| Compound | Symmetry | System | Method | Remark | Result |
|---|---|---|---|---|---|
| Ag2SiSe3 | P21/c | promethium substitutional on silver, reduced coordinates (0.27, 0.54, 0.76), position 4e | r2SCAN with HSE06 band edges | further charges may be stable | ZPL for capture of a valence-band hole (initial charge state 0) 1.36 eV; Franck–Condon relaxation energy on hole trapping by the 0 charge state 0.57 eV; mean phonon energy ħω for hole capture at q = 0 20 meV; lower limit on the Huang–Rhys factor for hole capture by a center of charge 0 27.9; crossing-point barrier for nonradiative multiphonon hole capture by the center in charge state 0 0.27 eV; PL peak position for radiative hole capture by the 0 charge state 0.79 eV |
| BeCN2 | I-4m2 | interstitial H | HSE06 | - | (+/-) transition level above the valence band 2.07 eV; (+/-) transition level below the conduction band 2.94 eV |
| Bi3InMo2O12 | C2/c | F on O's site, site 8f at 0.05 0.29 0.53 | r2SCAN with HSE06 band edges | further charges may be stable | (+/0) donor level above the valence band 2.94 eV; (+/0) donor level below the conduction band 1.02 eV |
| Co4Pt(110) surface | I4/m | Co termination above Co and Pt | r²SCAN | - | magnetization integrated within the sphere around each topmost Co atom 2.17 μ_B; magnetization integrated within the sphere around each topmost Pt atom 0.40 μ_B |